According to r²SCAN, Sr₂SnSi [Amm2, no. 38] has a distance between the nearest tin and silicon atoms of 2.74 Å and a distance between the nearest strontium and silicon atoms of 3.34 Å.

According to r²SCAN, V₆WRh [Cmmm, no. 65] has an elastic constant C11 of 385 GPa, an elastic constant C12 of 151 GPa, an elastic constant C13 of 149 GPa, an elastic constant C22 of 306 GPa, an elastic constant C23 of 222 GPa and an elastic constant C33 of 311 GPa.